With Tersoff (force field), we obtain for zinc-blende Si0.5Ge0.5 a total energy with respect to the P4322-ordered phase of 1.483 meV per atom.